1. CuPbSrO$_3$ (space group Imm2), at 10 GPa: PBEsol theoretical band gap E$_g$ 0.0 eV
2. ordered Ge$_{0.25}$Si$_{0.75}$ (space group C2), -3% biaxial strain in the (001) plane: GFN1-xTB (tight binding) lowest optical phonon frequency at Γ (imaginary shown as negative) 65.31 1/cm
3. β-Sn (space group I41/amd): PW91 D(E) averaged from about 0.2 eV below to about 0.2 eV above E$_F$ 0.506 states/eV per atom, mean Fermi speed 12.39 10⁵ m/s
4. 1T'-TaTe$_2$, -1% uniaxial strain along [100]: PBE+D3(BJ) largest Ta–ligand distance in the first coordination shell 2.891 Å, mean strain normal to the load axis 0.232 %